crystal & case & method & remark & alloy formation energy referenced to the corresponding Al4Te2SeS and Ga4Te2SeS sheets [meV per atom] \\
\hline
AlGa3Te2SeS & sheet & revPBE+D3 & doubtful: it includes the strain energy of another functional's geometry & -22.83 \\